Simulation summary

| compound | case | method | result |
|---|---|---|---|
| charge-compensated Sc-doped Hf₀.₅Zr₀.₅O₂, space group Pbcn (No. 60), 6.25% cation-site doping, 1.56% of O sites vacant | coherent with the (001) plane of the polar phase at -2% biaxial strain, in its own most stable orientation, one SQS supercell (Hf₁₅Zr₁₅Sc₂O₆₃) | r2SCAN+rVV10 | cell volume normalised by the number of cation sites 36.05 Å3; mean of the two in-plane normal stresses (positive in tension) -3.4 GPa |
| non-polar Pbcn phase of HfO₂ | polar-phase (111) in-plane lattice, ε_∥ = +2%, this phase in its lowest-energy epitaxial orientation | r2SCAN+rVV10 | cell volume normalised by the number of cation sites 35.77 Å3; mean of the two in-plane normal stresses (positive in tension) 0.6 GPa |
| Y-substituted GaN in the layered hexagonal phase, kept flat, with Y at 41.7% cation-site occupancy | no applied stress, one SQS realization with cell contents Ga₂₈Y₂₀N₄₈ | r2SCAN+rVV10 | cell volume normalised by the number of cation sites 27.20 Å3; c/a 1.326 |
| wurtzite Al0.67Sc0.33N with Ca on 6.25% of the cation sites and compensating vacancies on 2.08% of the N sites | stress-free, one quasi-random Al29Sc16Ca3N47 cell, lowest unconstrained path found for polarization reversal in 48 formula units | r2SCAN+rVV10 | V‡ per cation site 22.71 Å3; transition-state c/a ratio 1.249; calculated bandgap energy (at the transition state) 1.22 eV |